{"formula": "KLiGeF6", "sg": "P312", "xc": "HSEsol", "calculated band gap [eV]": 9.0}
{"formula": "RbAgSe", "sg": "Cmcm", "xc": "r2SCAN+rVV10", "density [g/cm³]": 4.85, "energy above competing phases [meV/atom]": 33, "cohesive energy [eV/atom]": 3.00}